Sr3NiTa2O9 (P-3m1) was studied in PBEsol+DMFT at 600 K, where its magnetic-ion share of the DOS at whichever edge of that gap has the smaller share equals 1 %.

Within PBEsol+DMFT at 600 K, Sr2Mn3Bi2O2 (#139) (double counting: following, kelvin: 600) is found to have a magnetic-ion share of the DOS at whichever edge of that gap has the smaller share of 30 %.

FeBr3 (#148) (double counting: following, kelvin: 600) was studied in PBEsol+DMFT at 600 K, where its magnetic-ion share of the DOS at whichever edge of that gap has the smaller share equals 22 %.

MnSe2 (#58) (double counting: following, kelvin: 600) was studied in PBEsol+DMFT at 600 K, where its magnetic-ion share of the DOS at whichever edge of that gap has the smaller share equals 10 %.

Within PBEsol+DMFT at 600 K, dolomite-type MnSn(BO3)2 is found to have a magnetic-ion share of the DOS at whichever edge of that gap has the smaller share of 0.0 %.

Within PBEsol+DMFT at 600 K, KMnS2 (#119) (kelvin: 600) is found to have a magnetic-ion share of the DOS at whichever edge of that gap has the smaller share of 0.0 %.

Within PBEsol+DMFT at 600 K, CrRuCl6 (#5) (double counting: following, kelvin: 600) is found to have a magnetic-ion share of the DOS at whichever edge of that gap has the smaller share of 74 %.

LiFeRuO4 (#74) (double counting: following, kelvin: 600) was studied in PBEsol+DMFT at 600 K, where its magnetic-ion share of the DOS at whichever edge of that gap has the smaller share equals 63 %.

SrCuO2 (#63) (double counting: following, kelvin: 600) was studied in PBEsol+DMFT at 600 K, where its magnetic-ion share of the DOS at whichever edge of that gap has the smaller share equals 48 %.

Sr2CoO3Cl (#129) was studied in PBEsol+DMFT at 600 K, where its magnetic-ion share of the DOS at whichever edge of that gap has the smaller share equals 74 %.

Within PBEsol+DMFT at 600 K, Cu2FeI4 (I-42m) (double counting: following, kelvin: 600) is found to have a magnetic-ion share of the DOS at whichever edge of that gap has the smaller share of 12 %.

La2Fe2O3S2 (I4/mmm) was studied in PBEsol+DMFT at 600 K, where its magnetic-ion share of the DOS at whichever edge of that gap has the smaller share equals 77 %.

NaCrGe2O6 (C2/c) was studied in PBEsol+DMFT at 600 K, where its magnetic-ion share of the DOS at whichever edge of that gap has the smaller share equals 75 %.

Within PBEsol+DMFT at 600 K, perovskite CaMnO3 (#62) (double counting: following, kelvin: 600) is found to have a magnetic-ion share of the DOS at whichever edge of that gap has the smaller share of 59 %.

BaY2NiO5 (#71) (double counting: following, kelvin: 600) was studied in PBEsol+DMFT at 600 K, where its magnetic-ion share of the DOS at whichever edge of that gap has the smaller share equals 0.0 %.

BaCu2O3 (#141) was studied in PBEsol+DMFT at 600 K, where its magnetic-ion share of the DOS at whichever edge of that gap has the smaller share equals 60 %.